Compound & Symmetry & Case & Functional & Result & experimental value \\
\hline
orthorhombic AcMgGa2 & Pnma, #62 & - & DFT (r2SCAN) & mean energy of a set of vacancies 1.72 eV & - \\
hexagonal K6MgO4 & P63mc, #186 & - & hybrid DFT (HSE06) & calculated band gap 3.22 eV & - \\
Cu2CdSiSe3S & Cm & - & an optimally tuned hybrid (PBE-based, with a spin-orbit correction) & calculated excess of the least direct gap over the band gap, by the optimally tuned hybrid 0.00 eV & - \\
Ag2Al2SeS3 & C2 & Cd on Al's site & the study of a defect in DD-RSH-CAM (with r²SCAN's lattice and size correction) & defect's donor level by DD-RSH-CAM, below the conduction-band bottom 2.84 eV; defect's acceptor level by DD-RSH-CAM, above the valence-band top 0.77 eV; defect's deepest level by DD-RSH-CAM, from the nearer band edge 0.77 eV & - \\
monoclinic tristrontium phosphate (Sr3(PO4)2) & C2/c, #15 & - & DFT (r2SCAN) & density 3.95 g/cm³; energy above competing phases 29 meV/atom; cohesive energy 5.82 eV/atom & Sr3(PO4)2 (trigonal, R-3m): density = 4.53 g/cm³ \\
CuCdVO4 & Cmcm & (112) surface & r²SCAN+U+rVV10 & surface energy 0.91 J/m2 & - \\
monoclinic Ba2NbN3 & C2/c, #15 & - & DFT (r2SCAN) & volume 20.2 Å³/atom & - \\
Ba2InNbO6 & Fm-3m & - & hybrid DFT (HSE06) & calculated least direct gap 5.17 eV; calculated band gap with spin-orbit coupling 5.12 eV & - \\
tetragonal Fe2Co2Al(001) surface & I4/mmm, #139 & - & DFT (r2SCAN) & surface energy 2.64 J/m2 & - \\
α-zinc pyrovanadate & - & point defect Cu_Zn & r²SCAN, against HSE06's band edges & defect's donor level, below the conduction-band bottom 3.14 eV; defect's acceptor level, above the valence-band top 2.87 eV; defect's deepest level, from the nearer band edge 1.17 eV & - \\
orthorhombic caesium calcium iodide & Pnma, #62 & - & r²SCAN+rVV10 & volume 44.7 Å³/atom & - \\
monoclinic Sc2Ti2O7 & C2/m, #12 & - & r²SCAN+rVV10 & density-of-states mass of the electrons 6.92 mₑ; density-of-states mass of the holes 3.31 mₑ; electrons' least distance to the next band, among the states near their edge 0.09 eV; electron mass in the lightest direction 2.60 mₑ; electron mass in the heaviest direction 9.77 mₑ; distance from the electrons' edge to the other spin's 0.00 eV & - \\